DFT results

| Compound | Case | Functional | Remark | ¹⁷O QCC (C_Q) [MHz] |
|---|---|---|---|---|
| In-Ga-Zn oxide (amorphous, 1:3:6 metal atomic ratio) | O atom (bonded to 4 Zn; 3.07 Å from the defect) at an O vacancy with one H 4.2 Å away (charge -1; as H on metal; the missing O was bonded to 1 Ga and 3 Zn; the metals nearest to the vacant site are Zn at 1.4 Å, Zn at 1.4 Å, Zn at 1.6 Å, Zn at 3.4 Å and Zn at 3.4 Å) | LAK on r2SCAN geometries | such values missed their lab check; a learned potential made the glass; metals trap two of the electrons, and in HSE06 such forms are almost never as stable as charge +1; the sign means little, as η is near 1 | 2.03 |
| amorphous In-Ga-O with In:Ga = 1:2 | O atom (bonded to 1 In and 2 Ga; 3.80 Å from the defect) at an O vacancy with one H 3.6 Å away (charge -1; as H on metal; the missing O was bonded to 1 In and 2 Ga; the metals nearest to the vacant site are In at 1.5 Å, Ga at 1.7 Å, In at 2.5 Å, Ga at 3.0 Å and Ga at 3.3 Å) | LAK on r2SCAN geometries | such values missed their lab check; a learned potential made the glass; metals trap two of the electrons, and in HSE06 such forms are almost never as stable as charge +1 | 4.38 |
| amorphous In-Ga-Zn oxide (In:Ga:Zn = 1:2:1) | O atom (bonded to 2 Ga and 1 Zn; 2.74 Å from the defect) at an O vacancy (charge 0; the missing O was bonded to 2 Ga and 1 Zn; nearest metals Ga at 1.6 Å, Ga at 1.9 Å, Zn at 2.6 Å, Ga at 3.0 Å and Ga at 3.1 Å) | LAK on r2SCAN geometries | such values missed their lab check; a learned potential made the glass | 5.34 |
| In-Ga-Zn oxide (amorphous, 2:3:1 metal atomic ratio) | O atom (bonded to 2 In and 2 Zn; 3.04 Å from the defect) at an O vacancy (charge +2; the missing O was bonded to 1 In and 2 Ga; nearest metals Ga at 2.3 Å, Ga at 2.4 Å, In at 2.6 Å, Zn at 2.8 Å and Ga at 3.1 Å) | HSE06 on r2SCAN geometries | such values missed their lab check; a learned potential made the glass; includes a lasting rearrangement of the glass | 1.56 |